Compound & Space group & Functional & Formation energy [eV per atom] \\
\hline
HgCd3Ge2Si2P8 & P-4 & r2SCAN & -0.19 \\